| Formula | Symmetry | Method | Incompressibility [GPa] |
|---|---|---|---|
| Ba2Ni9B6 | R-3c, rhombohedral | r²SCAN | 153 |
| NiTi11O24 | Pmmm, orthorhombic | r²SCAN+U | 233 |